Calculated properties

* Ag2F8Pd in P21/c: r2SCAN Pd–F nearest-neighbor distance 1.92 Å, Ag–F nearest-neighbor distance 2.02 Å
* AuGeTe4 in C2/m: r2SCAN+rVV10 ε1 at 633 nm -26, imaginary part of the dielectric constant at a wavelength of 633 nm 16
* CoV2O6·2H2O in Pnma: r2SCAN+U formation energy per atom -1.71 eV/atom
* BiLi6Sb in R-3m: r2SCAN shifted to the HSE06 gap calculated excess of the optical onset over the energy gap 1.26 eV, photon energy hν at the 10 per micron onset of direct absorption 2.78 eV, coefficient of direct absorption for 589 nm light 0.40 per μm, ideal solar conversion efficiency of a 0.5 micron thick PV cell without phonon-assisted absorption 7.5 %